First-principles data

| Formula | System | Theory | Remark | Intensity-weighted harmonic frequency ΣI_iω_i/ΣI_i [cm^-1] |
|---|---|---|---|---|
| α-cristobalite SiO2(101) with 4.9 single silanols per nm² | band of the bend of OH bonded to Si (mixed with the Si-O stretch of OH bonded to Si; motion of the slab's own bonds; 2 modes per cell) at the reacting site before the step O-H* + HfCl4 → O-HfCl3* + HCl, 1.6 nm² cell | GGA-PBEsol | such values missed their lab check in r2SCAN+rVV10 | 992 |